First-principles data

Formula & Case & Functional & Remark & Infrared band strength per cell for out-of-plane polarisation [km/mol] \\
\hline
bare α-Al2O3(0001) & band of the antisymmetric C-H stretch of CH3 bonded to N (mixed with the antisymmetric C-H stretch of CH3 bonded to Si; the higher in wavenumber of 2 such; 2 modes per cell) at the reacting site after the step SiMe2(NMe2)2 → SiMe2(NMe2)* + NMe2*, 1.4 nm² cell & rev-vdW-DF2 & not checked against measurements; other bonds also changed, which the equation doesn't show; the product may have lower forms & 0.6 \\
Q³ α-cristobalite SiO$_2$(101) surface (4.9 SiOH nm⁻²) & band of the bend of CH bonded to two C and Ru (the 2nd highest in wavenumber of 6 such; one mode per cell) at the reacting site after the step O-H* + RuCpEt(CO)2 → O-Ru(C5H5)(CO)2* + C2H6, 1.6 nm² per periodic cell & rev-vdW-DF2 & not checked against measurements; the product may have lower forms & 0.0 \\
clean, adatom-reconstructed silicon(111)-2×2 surface & band of the symmetric As-H stretch of AsH2 bonded to Si (one mode per cell) at the reacting site after the step AsH3(g) → AsH2* + H* (at an adatom and the nearest rest atom (bare Si and bare Si)), 1.5 nm² per periodic cell & rev-vdW-DF2 & not checked against measurements; the product may have lower forms & 5.2 \\
β-Si$_3$N$_4$(0001) (NH$_2$: 6.0 nm⁻², NH: 6.0 nm⁻²) & band of the antisymmetric Si-N stretch of NH bonded to two Si (one mode per cell) at the reacting site after the step N-H* + MoCl5 → N-MoCl4* + HCl, 1.5 nm² per periodic cell & PBEsol & not checked against measurements; other bonds also changed, which the equation doesn't show; the product may have lower forms; less sure, as it couples to atoms that were held & 0.1 \\